Simulation summary

A C atom occupying a N lattice site (site 7 of 8) in monoclinic SnGe₃Si₂N₈ (Pm, no. 6) (1 of 16 replaced) was studied in DFT-r2SCAN, where its net magnetic moment of the simulation cell (spin only) equals 1 Bohr magnetons and its maximum site-projected spin moment equals 0.441 Bohr magnetons.
A Zn atom occupying an Al lattice site (site 2 of 4) in trigonal Al₄Se₃S (P3m1, no. 156) (1 of 16 replaced) was studied in PBE+D3 (remark: doubtful: the moment doesn't fit the electron count, so bands are partly filled on this k-mesh), where its net magnetic moment of the simulation cell (spin only) equals 0.556 Bohr magnetons and its maximum site-projected spin moment equals 0.029 Bohr magnetons.